Computed values

LAK on r2SCAN geometries predicts that an O atom (bonded to 2 In and 2 Zn; 2.77 Å from the defect) at an O vacancy (charge +2; the missing O was bonded to 2 In and 2 Zn; nearest metals In at 2.1 Å, Zn at 2.6 Å, Zn at 2.6 Å, In at 2.7 Å and Zn at 3.2 Å) in amorphous ternary oxide containing indium and zinc in a mole ratio of 1 to 3 (remark: such values missed their lab check; a learned potential made the glass; includes a lasting rearrangement of the glass) has a C_Q (e²qQ/h) of ¹⁷O of 3.47 MHz. rev-vdW-DF2 predicts that the splitting of a C6 chain into CCCCC and a single carbon atom (all adsorbed) on the silicon-terminated (111) face of NiSi2 (chain-C6: a chain of bare carbon atoms) (remark: this method missed its lab check; the surface itself rearranges; no saddle, and the path may rise further; the top lies below the separated reactants or products) has a maximum energy along the proposed reaction path, relative to the adsorbed reactant of 1.55 eV. ωB97X-D3(BJ) gives an intermediate of the gas-phase ligand exchange HfF4 + AlH3 → HfHF3 + AlH2F (singlet, with both the old and the new bonds) an Al–F distance (bond formed in the reaction) of 1.84 Å and an Al-F Mayer bond order (bond formed by the reaction) of 0.54. HSE06 on r2SCAN geometries gives an O atom (neighbours Ga at 1.85 Å (which has 4 O), Zn at 2.07 Å (5 O), In at 2.09 Å (5 O); 2.71 Å from the defect) at an O vacancy (charge +1; the missing O was bonded to 2 In, 1 Ga and 1 Zn; nearest metals In at 2.1 Å, Zn at 2.2 Å, In at 2.4 Å, Ga at 3.0 Å and Zn at 3.1 Å) in amorphous phase of In-Ga-Zn-O with 1:3:2 cation stoichiometry (remark: not checked against measurements; a learned potential made the glass; this form is never the stable one in HSE06) a ¹⁷O isotropic hyperfine coupling constant of -89.0 MHz, a principal value of A(¹⁷O) with the smallest magnitude of -80.0 MHz, a principal ¹⁷O hyperfine coupling constant of intermediate magnitude of -81.0 MHz and a ¹⁷O hyperfine principal value (largest in magnitude) of -107 MHz. PBEsol + non-self-consistent spin-orbit coupling on rescaled r2SCAN geometries gives an unsupported (100) film with a thickness of 0.74 nm, made of RhAl (No. 221) (5 atomic layers, Al-terminated on both sides, T = 300 K, transport along [011]) (remark: not checked against measurements; functionals differ widely on its moments; run without spin, though it may be magnetic) a conductance per unit width in the ballistic limit of 7.19 G₀/nm, a specific ballistic conductance G_b/A of 0.749 ×10¹⁵ S/m², a ballistic conductance per area normalized to the bulk value of 1.78 and a fraction of bulk conductivity at the same constant scattering time of 0.917. ωB97X-D3(BJ) gives gaseous CuI2 (name: copper diiodide) a vibrational zero-point energy of 0.034 eV. ωB97M-V/SMD//B3LYP-D4 gives the fourth transition state in the aqueous cleavage of the Ge-O bond of Ge(OH)F2-OGe(OH)3 (a cluster model of GeO2) by HF2⁻ (3 further explicit waters, etchant at 1 mol/L, associative path; at this point: Ge-O breaks) a Wiberg bond index (WBI) for the Ge-O bond to the departing group of 0.04, an IAO-derived charge of the germanium center of 1.90 e and a charge of the departing O atom in the intrinsic atomic orbital basis of -0.88 e. DD-r2SCAN gives Os on Si's site in α-quartz SiO2 (P3221) (net spin 2 μB at charge +2 and 1 μB at charge +1) (remark: the spin is unsure; such values missed their lab check) a PL FWHM (0 K, electron capture, initial charge +2) of 0.60 eV and a PL band width W(0 K) for hole capture by the +1 state of 0.61 eV. transition-state theory on RPBE//r2SCAN+rVV10 predicts that the reaction WF4* → WF3* + F* (further dissociation; following WF6 → WF5* + F* and then WF5* → WF4* + F*; the grafted W is bonded to four Mo of the surface) on bare Mo(110) (1.12 nm² cell) (remark: not checked against measurements) has a log10 of the rate constant in s⁻¹ at 100 °C of 2.9, a log10 of the rate constant in s⁻¹ at 200 °C of 5.0, a log10 of the rate constant in s⁻¹ at 300 °C of 6.3 and a log10 of the rate constant in s⁻¹ at 400 °C of 7.2. HISS predicts that a silicon dangling bond back-bonded to three nitrogen atoms near the interface of Si3N4 on polar Al0.25Ga0.75N faces (5.1 Å into the amorphous Si3N4 from interface 2, the N face, (000-1), of Al0.25Ga0.75N against Si3N4, total charge 0, reaction: Si• + H2 → Si-H + H) (remark: one path at one site in one model; not checked against measurements) has an energy of the initial state with respect to the neutral dangling bond plus free H2 of 0.36 eV, an apparent activation energy relative to the separated neutral dangling bond and gas-phase H2 of 0.81 eV, a relative energy of the final state (zero: separated neutral dangling bond and H2 gas molecule) of 0.60 eV and a reaction energy from isolated reactants to isolated products of 0.43 eV. RPBE on rescaled PBEsol geometries gives the (301) surface of TiN (No. 225) (non-reconstructed, misoriented from the (100) plane) (remark: not checked against measurements) a surface energy γ of 1.47 J m⁻². ωB97M-V/SMD//B3LYP-D4 predicts that the SiH(OH)2-NHSiH3 + H2O reaction in aqueous solution (Si–N cleavage, silicon nitride cluster model) (3 additional explicit water molecules, pure water, direct pathway without an adduct) (remark: this method missed its lab check) has a Gibbs free energy of the reactant complex relative to the separated reactants at 25 °C of 14.0 kJ/mol, a transition-state free energy at 25 °C for silicon–oxygen bond formation, silicon–nitrogen bond cleavage and 3 hydrogen transfers, referenced to infinitely separated reactants of 82.6 kJ/mol and a ΔG of the product complex vs. separated reactants (25 °C) of -16.6 kJ/mol. r2SCAN+rVV10 gives the reaction SiMe2Cl2 → C2H5Cl2Si* + H* (by C-H scission; SiMe2Cl2 = dichlorodimethylsilane) on bare Ru(0001) (1.01 nm² cell) a transition-state Bader charge of the reacting Ru atom of 0.04 e, a transition-state Bader charge of the reacting C atom of -1.00 e and a transition-state Bader charge of the reacting H atom of 0.00 e. transition-state theory on ωB97M(2)//PBE0-D3(BJ) predicts that the gas-phase reaction Ge2H6 + NH3 → GeH3(NH2) + GeH4 (remark: not checked against measurements; the barrier from the reactants' complex may be much higher) has a log10 of the reaction frequency per molecule (s⁻¹) in 100 Pa of co-reactant at 200 °C of -17.1, a log10 of the reaction frequency per molecule (s⁻¹) in 100 Pa of co-reactant at 300 °C of -13.5 and a log10 of the reaction frequency per molecule (s⁻¹) in 100 Pa of co-reactant at 400 °C of -10.9. ωB97X-D3(BJ) gives gaseous InMe3(NMe3) (name: trimethyl(trimethylamine)indium) a vibrational zero-point energy of 6.262 eV. r²SCAN predicts that an O atom (bonded to 3 Ga; 3.79 Å from the defect) at interstitial H (charge +1; as a hydroxyl; nearest metals Ga at 2.4 Å, Ga at 2.5 Å, Ga at 2.7 Å, Ga at 3.1 Å and Ga at 3.3 Å) in amorphous Ga2O3 (remark: not checked against measurements; a learned potential made the glass; includes a lasting rearrangement of the glass; without the cell's charged background, about 0.2 eV higher per unit of positive charge; with the core hole its sign may differ) has an O 1s binding energy shift without final-state effects, relative to the O average in the defect-free film of -0.62 eV and an O 1s BE shift (initial state only, same atom, defective minus pristine) of 0.01 eV. LAK on r2SCAN geometries gives an In atom (bonded to 5 O at 2.06 to 2.26 Å) in glassy InGaZnO4 (non-defective cell, melt-quench realization 8) (remark: such values missed their lab check, which had only other elements; a learned potential made the glass) a quadrupole coupling constant C_Q of ¹¹⁵In of -222 MHz. TASK on r2SCAN geometries gives the 3C polytype of SiC (F-43m) with boron substituting for 6.25% of the carbon at a dopant density of 3.0×10²¹ cm⁻³ (neutral dopants arranged periodically, fixed undoped r2SCAN cell, without spin-orbit interaction) (remark: not checked against measurements) an energy shift upon doping of the lowest component of the split valence band maximum of -0.659 eV, a weight of the lowest split VBM level in the spectral function of 24 %, a doping shift ΔE_v of the second-lowest-energy component of the split VB edge of 0.495 eV and a spectral weight of the second-lowest VBM-derived level of 74 %. r²SCAN gives HfO2:(Si,Sn) in the polar Pca2₁ phase, on 3.12% and 3.12% of cation sites respectively (fully relaxed, single Hf30SiSnO64 SQS) a mean static relative permittivity at constant strain of 22.9, a κ along the long axis a (static, fixed strain) of 19.1, a strain-clamped static dielectric constant ε_bb of 25.5 and a clamped static relative permittivity along the polar axis c of 24.2. r2SCAN ΔSCF on r2SCAN+rVV10 geometries gives an N atom (in F2N; bonded to 2 F, and to Ge of the surface) of reacted NF3 (split into F2N (on Ge) and F (on Ge)) on adsorbate-free Ge(100) with buckled Ge-Ge dimers in a p(2×2) arrangement (adsorbed at a surface density of 0.78 × 10¹⁴ per cm²) (remark: not checked against measurements; other products may be lower; less sure, as electrons probably drifted into a level that the hole pulls down) a XPS chemical shift of N 1s vs. N bonded to 3 F in NF3(g) of -8.04 eV and a core-hole screening part of the N 1s CLS relative to N coordinated to 3 F in an isolated NF3 molecule of -3.91 eV. harmonic transition-state theory on RPBE//rev-vdW-DF2 gives the reaction AlH3Cl* + NiCl* → AlH2Cl* + NiHCl* on Al/Ni-terminated NiAl(110) a log10 of the forward rate constant in s⁻¹ at 200 °C, per site at unit coverages of 9.4, a log10 of the forward rate constant in s⁻¹ at 300 °C, per site at unit coverages of 10.0, a log10 of the forward rate constant in s⁻¹ at 400 °C, per site at unit coverages of 10.5 and a log10 of the reverse rate constant in s⁻¹ at 300 °C, per site at unit coverages of 8.4. r²SCAN predicts that polar orthorhombic (Pca21) HfO2 with Y on 12.5% of the cation sites, Si on 6.25% of the cation sites and compensating vacancies on 3.12% of the O sites (stress-free, one quasi-random Hf26Y4Si2O62 cell, lowest unconstrained path found for polarization reversal in 32 formula units) (remark: not checked against measurements; the polar phase is strongly distorted) has a transition-state energy for polarization switching, relative to the initial polar state of 114.0 meV per formula unit. r2SCAN-D4/SMD//B3LYP-D4 gives the aqueous cleavage of the Si-O bond of Si(OH)3-OB(OH)3⁻ (a cluster model of borosilicate glass) by HF with H3O⁺ (3 additional explicit water molecules, 1 M preassociated etchant, associative pathway) (remark: this method missed its lab check) a Gibbs free energy of the reactant complex relative to the separated reactants at 25 °C of -40.6 kJ/mol, a Gibbs free energy of the first transition state (Si-F bond formation) relative to the separated reactants at 25 °C of 7.8 kJ/mol, a Gibbs free energy at 25 °C of adduct intermediate Int1 referenced to the infinitely separated reactants of -4.9 kJ/mol, a ΔG(IM2) relative to isolated reactants (adduct, T = 25 °C) of -13.5 kJ/mol, a G_rel of the 3rd TS (H transfer, T = 25 °C, zero at separated reactants) of -8.4 kJ/mol and a G_rel of the 3rd intermediate (adduct, T = 25 °C, zero at isolated reactants) of -10.8 kJ/mol. harmonic transition-state theory on RPBE//rev-vdW-DF2 gives SiH3Cl* → SiH2Cl* + H* on Si-terminated tetragonal MoSi2(112) with 16.9 preadsorbed Si atoms/nm² (surface cell area 1.24 nm²) (remark: the layer has a lower arrangement that the search missed; the surface itself rearranges; counts from the reactant's rearranged layer) a log₁₀ of the surface reaction probability per collision from the gas phase at 300 °C of -8.7. CCSD(T)//ωB97X-D3(BJ) gives the gas-phase dissociative electron attachment e⁻ + SiI(OMe) → SiI⁻ + OCH3 (remark: not checked against measurements) a thermochemical reaction threshold ΔE(0 K) of 3.16 eV. r2SCAN+rVV10 predicts that the ligand transfer O* + Hhfac → O-H* + hfac*, which hands hfac to a top Co atom (originally bonded to 5 O) on clean (100) surface of CoO (1.42 nm² surface cell) (remark: not checked against measurements; no saddle was found) has a reaction barrier with respect to the path's starting point of 0.00 eV. transition-state theory on r2SCAN+rVV10 gives the reaction [C5H7O2]* + Mo(NMe2)4 → NMe2* + [C5H7O2]Mo(NMe2)3* (Mo(NMe2)4 = tetrakis(dimethylamido)molybdenum) at a full inhibitor layer of acetylacetone (enol) (bound by Hacac → C5H7O2* + ½ H2; 2.7 per nm²), less one molecule per cell, on W (110), bare (surface cell area 1.48 nm², p = 10 Pa) (remark: not checked against measurements; from a constrained structure, not a true saddle; with estimated vibrations) a base-10 logarithm of the Arrhenius A factor for reaction from the adsorbed precursor state in s⁻¹ at 250 °C of 8.6 and a log10 of the rate constant from the adsorbed state in s⁻¹ at 250 °C of -15.2. r2SCAN+rVV10 gives the reaction Ti-O + NH3 → Ti-NH2 + H-O of one molecule with one Ti-O bond in amorphous TiO2 (mean over 3 typical bonds) (remark: barely checked against measurements; a learned potential made the glass; probably about 0.2 eV too low, to judge by coupled cluster on molecules; the search is unsure in glasses with a metal; at some sites the attacked bond doesn't fully break) a transition-state energy relative to the gas-phase molecule and pristine glass of 2.19 eV. PBE0-D3(BJ) gives gaseous WCl5(OtBu) an electric dipole moment of 5.66 D, an energy of the highest-lying occupied molecular orbital of -8.54 eV, a computed E_LUMO − E_HOMO of 3.93 eV, a ZPVE of 349.1 kJ/mol, a standard entropy S° at 298 K of 541 J/(mol K) and a strongest IR band position (harmonic) of 1040 cm⁻¹. r2SCAN + T-matrix and Boltzmann transport gives interstitial Mo in C (Fd-3m) (neutral, 1e20 defects/cm³) (remark: this method missed its lab check) a phonon thermal conductivity at 200 K of 636 W/mK, a phonon thermal conductivity at 400 K of 361 W/mK and a phonon thermal conductivity at 600 K of 327 W/mK. r2SCAN+rVV10 gives Y-doped 180° (010) domain wall (Y on the Hf site) in the polar orthorhombic Pca2_1 phase of Hf0.5Zr0.5O2 (with the tetragonal pattern kept and the polar layers in register, cations ordered in planes that alternate along c, at +1% biaxial strain across the polar axis, charge -1, defect at (0, 0, 0) of the non-polar parent's cell, one defect per 53 Å² of wall) (remark: not checked against measurements; uncorrected for its images' field, which can attract the wall) a defect-to-DW binding energy (positive means attraction) of 0.005 eV and an energy difference between the two domains (absolute value) of 0.000 eV. rev-vdW-DF2 on r2SCAN+rVV10 geometries predicts that one Ir atom on free-standing graphene with a Stone-Wales defect (remark: not checked against measurements; the atom heals the defect; the highest hop lies on one face, not in the crossing) has a barrier to cross the sheet from its landing position of 2.06 eV.